First-principles data

## In$_4$B$_2$As$_5$Sb (#156)
DFT (LDA) results
volume: 23.3 Å³ per atom